Simulation summary

[PET-OMat-S (machine-learned potential)] Pd₃NiBa₂P₈ (P4̄m2): bulk modulus = 92 GPa
[r²SCAN] scandium aluminate (ScAlO₃), (010)-oriented film, ~8 Å thick, indexed on the ordered crystal's axes, outermost Sc replaced by Y: computed electronic band gap = 3.83 eV
[r2SCAN+D3(BJ)] Si₈C₇Ge (F4̄3m), N substitutional on C (site 2 of 2), 1 in every 28 substituted: computed HOMO-LUMO gap = 0.000 eV
[MACE-MPA-0+D3(BJ) (machine-learned potential)] MgCaS₂O₈ (P3̄m1): elastic tensor component C44 = 36.51 GPa, ν (Hill average) = 0.321, isotropic aggregate VP = 6.304 km s⁻¹, polycrystalline shear wave velocity = 3.236 km s⁻¹, Debye temperature derived from elastic moduli = 465.0 K
[r²SCAN] Ni₅Pd₂Co₂ (C2/m), (100) slab, t_film = 10.2 Å: net spin moment = 0.94 μB per atom
[HSE06+D3] MoWS₂Te₂ (P2/m): computed electronic band gap = 0.77 eV
[vdW-DF-cx] NiFe (P4/nmm), (100) surface, 6.1 Å film: net spin moment = 1.69 μB per atom
[r2SCAN+rVV10] CsCl-type cobalt monosilicide (Pm3̄m), Sn substitutional on Co, 1 in every 16 substituted (remark: doubtful: it includes the strain energy of another functional's geometry): ΔE_sub = 3.36 eV
[HSE] SnV₂ (I4/mmm), (101) slab, t_film = 6.1 Å: computed electronic band gap = 0.00 eV
[PET-OMat-S (machine-learned potential)] GeSi₃C₃Sn (Amm2), (010) slab, t_film = 17.2 Å: E_surf = 1.24 J/m^2
[HSE] ZrAg2In (P4mm), neutral Zr-on-Ag antisite (12-fold site), 32-atom cell: average DOS within approximately ±0.4 eV of the Fermi level = 0.502 states/eV per atom
[GGA-PBEsol] Fe2Pt (I41/amd), (001) surface, 11.3 Å film: net spin moment = 1.97 μB per atom
[EAM (force field)] Mo₃W₄ (R3m): G_VRH = 142.3 GPa, E_Hill = 367.4 GPa, elastic tensor component C11 = 480.3 GPa, elastic tensor component C12 = 197.8 GPa, elastic tensor component C13 = 201.8 GPa, elastic tensor component C33 = 480.0 GPa
[rMS-RPBEl] TiNb₂Hf₂C₅ (R3m): average DOS within approximately ±0.4 eV of the Fermi level = 0.277 states/eV per atom
[HSE12s] GaAg₂PdF₆ (P1̄), (110) slab, t_film = 12.9 Å (remark: doubtful: it includes the strain energy of another functional's geometry): E_surf = -0.03 J/m^2
[HSE] Cu₂Ni₃Co (P3m1) (remark: doubtful: it includes the strain energy of another functional's geometry): formation energy per atom = -0.01 eV/atom
[HSE] In₃AsSb₂ (C2/m), (010) slab, t_film = 8.9 Å: computed electronic band gap = 0.00 eV
[GGA-PBEsol] Al₁₀CuAgMo₄ (Pmmm), neutral Cu antisite on the Mo site (site 2 of 3), 32-atom supercell, referenced to the pure elements: defect formation enthalpy ΔHf = 0.76 eV
[MEAM (force field)] Co4Cu3 (R-3m), (11-20) surface, 4.9 Å film: E_surf = 1.78 J/m^2
[r²SCAN] ordered CdS₀.₄Se₀.₆ (C2), (100) slab, t_film = 9.5 Å: IP = 5.92 eV
[MACE-MPA-0+D3(BJ) (machine-learned potential)] GaIn₂Se₃ (C2/m), Si substitutional on Ga, 1 in every 6 substituted: ΔE_sub = 0.74 eV
[r²SCAN] NbZrO₄ (I4₁md), (110) slab, t_film = 7.2 Å: average DOS within approximately ±0.2 eV of the Fermi level = 0.244 states/eV per atom
[GGA-PBEsol] Pb8Se3Te5 (P2/m), neutral Se interstitial, 32-atom cell, from the pure elements: defect formation enthalpy ΔHf = 1.58 eV
[rev-vdW-DF2] Sc3Sn (Pm-3m) (remark: doubtful: it includes the strain energy of another functional's geometry): formation energy per atom = -0.44 eV/atom
[r²SCAN] Mo₂TiSi₂C₅ (P3m1), In substitutional on Si (site 1 of 2), 1 in every 8 substituted: ΔE_sub = 2.41 eV
[r²SCAN] Ra2ScPtO6 (Fm-3m): average DOS within approximately ±0.4 eV of the Fermi level = 0.557 states/eV per atom
[HSE] TaAl (P63/mmc), neutral Ta-on-Al antisite, 36-atom cell, Ta-rich (remark: doubtful: it includes the strain energy of another functional's geometry): defect formation enthalpy ΔHf = 0.50 eV
[HSE] TiMnIrSn (F-43m), (110) surface, 4.4 Å film (remark: doubtful): largest local spin magnetic moment μ_spin = 4.139 μ_B
[r²SCAN] Pd₄AsN₇ (R3): volumetric mass density = 6.820 g cm⁻³, mean NN distance = 1.611 Å, length of lattice vector a = 7.456 Å, unit-cell edge length c = 9.083 Å, mean nearest-neighbour (NN) separation for nitrogen = 1.275 Å, mean nearest-neighbour (NN) separation for arsenic = 1.753 Å
[HISS] Rb2N3I (P4/mbm), (100) surface, 6.2 Å film: E_vac − E_CBM = 1.18 eV
[r²SCAN] Ta3Nb2Au (P4/mmm), (110) surface, 9.4 Å film: E_surf = 2.30 J/m^2
[GGA-PBEsol] AuSrBa₄ (P2₁/m), Pd substitutional on Au, 1 in every 4 substituted: ΔE_sub = 0.31 eV